We ran r2SCAN+D3(BJ)-ATM on Y4AgAl3 (I4/mmm) and found that its volume is 23.4 Å³/atom.
We ran PBEsol+DMFT on Ti2AuAgAl2 (P-6m2) and found that its largest screened d-shell local moment in the paramagnetic phase is 0.409 μ_B, its largest equal-time local magnetic moment of any d shell is 1.717 μ_B and its quasiparticle mass enhancement is 1.329.
When monoclinic Ca3 O4 Zn1 (No. 6) is calculated with DFT-r2SCAN, the volume is 15.3 Å³/atom.
We ran DFT-PBEsol on tetragonal As2 Ba1 Ni1 V1 (No. 119) and found that its mean density of states in a window of roughly ±0.2 eV centred on EF is 0.497 states/eV per atom, its electron spin polarization in an energy window around EF is 64.14 %, its VRH shear modulus G is 38.45 GPa, its Young's modulus (Voigt–Reuss–Hill average) is 98.17 GPa, its second-order elastic constant C11 is 132.1 GPa and its second-order elastic constant C12 is 45.27 GPa.
When cubic Hf1 Pt1 Si1 (No. 216) is calculated with WC (remark: doubtful: it includes the strain energy of another functional's geometry), the ΔHf is -1.04 eV per atom.
When monoclinic Ba1 Cd1 O6 Sr1 Te1 (No. 8) is calculated with mBEEF, the effective mass of electrons is 0.36 m₀.
When tetragonal Cd2 Se1 Te2 Zn1 (No. 119) (under +1.2% shear between [001] and [100]) is calculated with B1WC (remark: doubtful: the k-mesh, or the interpolation on it, may be too coarse), the calculated smallest valence-to-conduction band gap at the same k-point is 1.386 eV.
We ran DFT-HSE06 on CsAuCaTe2 (Cmme) and found that its ΔHf is -1.14 eV per atom.